Calculated properties

B substituting for Si in atomic layer 1 of the interface between amorphous Ti$_{0.50}$Si$_{0.50}$ and Si (site 1, coordinated by 1 Ti and 4 Si, sample 10) / HSE06 with spin–orbit coupling / segregation energy from the bulk: -0.857 eV / shift of the electron barrier: 0.201 eV
Pd hopping along Ge(for Si⁰)-Si³⁺-CH2(for O) at a Si(111)/SiO2 interface, model A (entry 45: Si-Si 2.36 Å, Si-O-Si 141°) / HSE06 hybrid DFT / energy change in the hop: 0.973 eV / migration barrier: 1.03 eV
Ga for Si in plane 1 (site 1, with 2 Ge and 2 Si as neighbours) at a contact of amorphous Ti0.50(Si,Ge)0.50 on Si0.5Ge0.5, sample 5 / PET-MAD (a learned potential, unrelaxed) / segregation energy from the bulk: -0.0467 eV
P-for-Si substitution at plane 3, site 3 (4-fold coordinated by Si) in a-Co$_{0.50}$Si$_{0.50}$-on-Si contact sample 2 / r2SCAN (VASP, relaxed) / segregation energy from the bulk: -0.635 eV / shift of the electron barrier: -0.592 eV / volume added by the dopant: 0.0846 Å³
O$_{2}$ on 1 ML Rh/Pt(111) (clean surface) / BEEF-vdW (Quantum ESPRESSO) / O2 dissociation barrier: 0.00 eV / O2 dissociative adsorption energy: -4.38 eV / work function before O2 arrives: 5.37 eV
O/Mo(1 ML)/Pt(111) (ε = +5%) / BEEF-vdW (VASP) / O adsorption energy at 1/4 ML: -4.44 eV / O adsorption energy from 1/4 to 1/2 ML: -4.33 eV / O adsorption energy from 1/2 to 1 ML: -3.71 eV / change in work function at 1/4 ML: -0.19 eV / upright O vibration at 1/4 ML: 460 cm⁻¹
Pb hopping along Ge(for Si¹⁺)-Si¹⁺-O at a Si(110)/SiO2 interface, model D (entry 51: Si-Si 2.46 Å, Si-O-Si 149°) at +3.0% strain / r2SCAN (CP2K, on a learned potential's structure) / energy change in the hop: 0.06 eV / migration barrier: 0.448 eV
P-on-Ge substitutional defect in the amorphous Ti$_{0.33}$(Si,Ge)0.67 overlayer on Si$_{0.5}$Ge$_{0.5}$ (contact sample 4, site 3, neighbouring atoms: 3 Ti and 4 Si) / PET-MAD (a learned potential, unrelaxed) / segregation energy from the bulk: -0.508 eV
As-for-Si substitution at plane 3, site 3 (4-fold coordinated by Si) in a-Y$_{0.33}$Si$_{0.67}$-on-Si contact sample 4 / a tunnelling model on HSE06 (VASP, unrelaxed) / log10 of the contact resistivity in Ω cm²: -9.45
N hopping along Si⁰-Ge(for Si³⁺)-S(for O) at a rough Si(001)/SiO2 interface (entry 19: Si-Si 2.35 Å, Si-O-Si 140°) / HSE06 hybrid DFT / formation energy relative to the atom in crystalline Si: -0.732 eV / migration barrier: 2.19 eV
Si hopping along Si¹⁺-Si³⁺-O at a Si(110)/SiO2 interface, model C (entry 55: Si-Si 2.40 Å, Si-O-Si 142°) at -5.0% strain / PET-MAD (a learned potential) / formation energy relative to the atom in crystalline Si: 3.83 eV / migration barrier: 2.05 eV
sample 1 of Si$_{0.5}$Ge$_{0.5}$ contacted by amorphous Ti$_{0.62}$(Si,Ge)0.38 with the Si atom at site 1 of plane 3 (adjacent to 2 Ge and 2 Si) replaced by B / PET-MAD (a learned potential, unrelaxed) / segregation energy from the bulk: 0.0718 eV
Σ3(111) grain boundary in Rh with S at interstitial site 1 / PET-MAD (a learned potential) / segregation energy per defect: -0.248 eV / boundary energy: -0.587 J/m² / excess volume: 1.59 Å
(11$\bar{2}$2) grain boundary in ruthenium with sulfur occupying interstitial position 2 / PET-MAD (a learned potential) / segregation energy per defect: 0.747 eV / boundary energy: 1.04 J/m² / excess volume: 0.876 Å
O$_{2}$ on -2%-strained Nb(110) at an oxygen coverage of 1/4 ML / HSE06 (our DFT code) / O2 dissociation barrier: 0.039 eV / O2 dissociative adsorption energy: -9.80 eV / work function before O2 arrives: 4.54 eV
a (11-22) grain boundary in Ru with S in hole 2 and C in hole 3 / PET-MAD (a learned potential) / segregation energy per defect: -0.519 eV / boundary energy: -0.167 J/m² / excess volume: 0.751 Å
a Σ3 twist (110) grain boundary in Mo with B in hole 1 / PET-MAD (a learned potential) / segregation energy per defect: -1.22 eV / boundary energy: -0.271 J/m² / excess volume: 0.283 Å
As replacing Si in atomic layer 5 of the interface between amorphous Ti$_{0.50}$(Si,Ge)0.50 and Si$_{0.5}$Ge$_{0.5}$ (site 1, coordinated to 1 Ge and 3 Si, wide sample 2) / HSE06 with spin–orbit coupling / segregation energy from the bulk: -0.645 eV / shift of the electron barrier: -0.511 eV
N hopping along O-Si⁴⁺-O at a Si(111)/SiO2 interface, model A (around 1: Si-O-Si 117° and 117°) / PET-MAD (a learned potential) / energy change in the hop: -0.184 eV / migration barrier: 1.75 eV
Ru (11$\bar{2}$3) GB with a vacancy at the compressed site / PET-MAD (a learned potential) / segregation energy per defect: -1.81 eV / boundary energy: 1.88 J/m² / excess volume: 0.284 Å
atomic oxygen on a +8% strained Fe(110) surface / the mean of r2SCAN and BEEF-vdW / O adsorption energy at 1/4 ML: -3.55 eV / O adsorption energy from 1/4 to 1/2 ML: -2.60 eV / O adsorption energy from 1/2 to 1 ML: -1.61 eV / change in work function at 1/4 ML: 0.60 eV / upright O vibration at 1/4 ML: 445 cm⁻¹ / energy of swapping the top two layers under oxygen: 0.00 eV/atom
(110) twist grain boundary of copper with Σ = 3 / LDA (CP2K, on a learned potential's structure) / specific resistance: 0.1174 fΩ m²
sample 4 of Si$_{0.5}$Ge$_{0.5}$ contacted by amorphous Ti$_{0.33}$(Si,Ge)0.67 with the Si atom at site 1 of plane 2 (adjacent to 1 Ge and 3 Si) replaced by In / a tunnelling model on r2SCAN (VASP, relaxed) / log10 of the contact resistivity in Ω cm²: -9.12
Se substituting for Si on the film side of the interface between Si and amorphous Ti$_{0.50}$Si$_{0.50}$ (sample 17, site 8, coordinated by 7 Ti and 3 Si) / r2SCAN (VASP, relaxed) / segregation energy from the bulk: -1.21 eV / shift of the electron barrier: -0.0347 eV / volume added by the dopant: 3.29 Å³